Calculated properties

elementary step Co(CH3N(CH3)CH2CHN(CH3)CH3)* ⟶ Co* + CH3N(CH3)CH2CHN(CH3)CH3* on Al/Co-terminated CoAl(110)
functional: rev-vdW-DF2
Co-N distance in the transition state (breaking bond): 2.65 Å
magnitude of the transition state's imaginary frequency (rigid slab): 92 cm-1
net Bader charge on the adsorbate in the transition state: -0.64 e
zero-point correction to the forward barrier: -0.04 eV

reaction Co(CH3NC(CH3)NCH2)(Me-amd)* → Co(Me-amd)* + CH3NC(CH3)NCH2* on Co(0001), Me-amd: N,N'-dimethylacetamidinate
functional: rev-vdW-DF2
Co-N distance in the transition state (breaking bond): 3.36 Å
magnitude of the transition state's imaginary frequency (rigid slab): 69 cm-1
net Bader charge on the adsorbate in the transition state: -1.21 e
zero-point correction to the forward barrier: -0.04 eV